HSE06 hybrid DFT run on monoclinic zirconium oxide, Ta-for-Zr substitution adjacent to an Y-for-Zr substitution, charge -1, spin 1/2, about C1 symmetry, nucleus: Zr with 7 O at 2.05 to 2.28 Å, 3.43 Å from the atom with the most spin (remark: hardly checked against measurements for such a metal; the isotropic part lacks core polarization) finished: anisotropic component (A∥ − A_iso)/2 of the ⁹¹Zr hyperfine tensor = 0.57 MHz